* trigonal ordered In0.5Ga0.5P0.5Sb0.5(11-20) slab (space group P3m1), t_film = 4.3 Å: GGA-PBE conduction band minimum below the vacuum level 3.79 eV